With r2SCAN, we obtain for the Cr-Co-Rh compound CrCo7Rh (space group Imm2, #44) (remark: doubtful) a near-Fermi-level density of states (DOS, window half-width ≈ 0.4 eV) of 0.917 states/eV per atom.

With rev-vdW-DF2, we obtain for the titanium tantalum niobium phosphide Ti4TaNbP2 (space group Amm2, #38) a near-Fermi-level density of states (DOS, window half-width ≈ 0.4 eV) of 0.725 states/eV per atom.

With BLYP, we obtain for a neutral Al vacancy (4-fold site) in NbCo2Al3 (space group P4/mmm) (24-atom cell) a near-Fermi-level density of states (DOS, window half-width ≈ 0.4 eV) of 0.502 states/eV per atom.

Calculations on aluminum on the platinum site (AlPt) in platinum silicide PtSi2 (space group Fm-3m, #225) (1 out of 16) with PBEsol yield a near-Fermi-level density of states (DOS, window half-width ≈ 0.4 eV) of 0.304 states/eV per atom.

With HSE06, we obtain for tantalum on the molybdenum site (TaMo) (site 3 of 3) in Mo-Rh compound Mo3Rh5 (space group Amm2, #38) (1 out of 12) a near-Fermi-level density of states (DOS, window half-width ≈ 0.4 eV) of 0.552 states/eV per atom.

Calculations on Li substituting for Au in Y4AuCu2Zn (space group R-3m) (1 in 4) with PBEsol yield a near-Fermi-level density of states (DOS, window half-width ≈ 0.4 eV) of 0.785 states/eV per atom.

With BEEF-vdW, we obtain for calcium on the magnesium site (CaMg) in magnesium iron bismuth oxide MgFeBi2O6 (space group R3, #146) (1 out of 4) a near-Fermi-level density of states (DOS, window half-width ≈ 0.4 eV) of 0.200 states/eV per atom, a degree of spin polarisation around E_F of -22.15 %, a net μ_spin per cell of 13.97 μ_B and a max. atomic spin moment m_s of 3.068 μ_B.

Calculations on lead on the antimony site (PbSb) in Hf4SbAs2P (space group P-6m2, #187) (1 out of 4) with HSE06 yield a near-Fermi-level density of states (DOS, window half-width ≈ 0.4 eV) of 0.248 states/eV per atom.

With LDA, we obtain for bismuth on the tin site (BiSn) (site 3 of 3) in Ca-Ag-Zn-Sn compound Ca2AgZn3Sn4 (space group C222, #21) (1 out of 12) a near-Fermi-level density of states (DOS, window half-width ≈ 0.4 eV) of 0.237 states/eV per atom.

Calculations on copper on the cobalt site (CuCo) (site 1 of 2) in Mn-Ru-Co compound Mn4RuCo3 (space group Pmmm, #47) (1 out of 12) with r2SCAN+rVV10 yield a near-Fermi-level density of states (DOS, window half-width ≈ 0.4 eV) of 0.730 states/eV per atom, a degree of spin polarisation around E_F of 62.13 %, a net μ_spin per cell of 63.03 μ_B and a max. atomic spin moment m_s of 3.288 μ_B.

Calculations on Pt with r2SCAN yield a near-Fermi-level density of states (DOS, window half-width ≈ 0.4 eV) of 1.505 states/eV per atom.

With r2SCAN, we obtain for RuCu4Al5 (space group Cm) a near-Fermi-level density of states (DOS, window half-width ≈ 0.4 eV) of 0.305 states/eV per atom.

Calculations on a neutral aluminum antisite on the scandium site (AlSc) in Sc-Pt-Al compound ScPt6Al (space group P4/mmm, #123) (32 atoms per supercell) with HSE12 yield a near-Fermi-level density of states (DOS, window half-width ≈ 0.4 eV) of 0.432 states/eV per atom.

With HSE06, we obtain for copper on the aluminum site (CuAl) (11-fold site) in δ-Pd2Al3 (11.1% Cu doping) a near-Fermi-level density of states (DOS, window half-width ≈ 0.4 eV) of 0.260 states/eV per atom.

With PBEsol, we obtain for bismuth on the titanium site (Bi(Ti)) (site 2 of 5) in titanium vanadium aluminum nitride Ti5V3Al2N6 (space group P3m1, #156) (5% Bi doping) a near-Fermi-level density of states (DOS, window half-width ≈ 0.4 eV) of 0.521 states/eV per atom.

With LDA, we obtain for Ta7MoSi4 (space group Immm) (close pair) a near-Fermi-level density of states (DOS, window half-width ≈ 0.4 eV) of 0.650 states/eV per atom.